First-principles data

We ran DFT (PBEsol) on monoclinic Li2TlAsSeS3 (Cm, monoclinic) and found that its directional harmonic mean hole mass ⟨1/m_h*⟩⁻¹ is 0.459 m_0, its isotropic shear modulus μ (Hill approximation) is 13.63 GPa, its VRH Young's modulus is 35.38 GPa, its highest zone-center phonon frequency of the computed cell is 391.3 cm-1, its energy relative to the composition-weighted average of Li2TlAsS4 and Li2TlAsSe4 in their I-42m forms is 1.432 meV/atom and its Poisson's ratio (Hill) is 0.298. We ran DFT (r2SCAN) on In3Al2P2As3 (Imm2) and found that its directional harmonic mean hole mass ⟨1/m_h*⟩⁻¹ is 0.205 m_0. We ran rev-vdW-DF2 on InSiTe3 (P-31m) (remark: doubtful: the gap is so narrow that the bands may be inverted) and found that its directional harmonic mean hole mass ⟨1/m_h*⟩⁻¹ is 0.369 m_0. We ran r2SCAN+rVV10 on Pt2TeSCl4 (P1) (remark: doubtful: two programs disagree under rev-vdW-DF2) and found that its directional harmonic mean hole mass ⟨1/m_h*⟩⁻¹ is 1.137 m_0. We ran DFT (r2SCAN) on monoclinic Bi4Se4I3Cl (Pm, monoclinic) and found that its directional harmonic mean hole mass ⟨1/m_h*⟩⁻¹ is 1.097 m_0. When orthorhombic Al4InP2Sb3 (Imm2, orthorhombic) is calculated with DFT (LDA), the directional harmonic mean hole mass ⟨1/m_h*⟩⁻¹ is 0.182 m_0. We ran MGGAC on monoclinic Tl2InN3O6 (C2, monoclinic) and found that its directional harmonic mean hole mass ⟨1/m_h*⟩⁻¹ is 1.690 m_0. When monoclinic Ba7PbSi4O16 (Pm, monoclinic) is calculated with DFT (r2SCAN) (remark: doubtful), the directional harmonic mean hole mass ⟨1/m_h*⟩⁻¹ is 5.060 m_0.